Calculated properties

CuZn2GaTe4 in I-42m by HSE06+D3 => V/N 26.9 Å³ per atom
tetragonal CuS₁₆TlZn₁₄ in P-4m2 by r2SCANh => heat of formation -0.92 eV per atom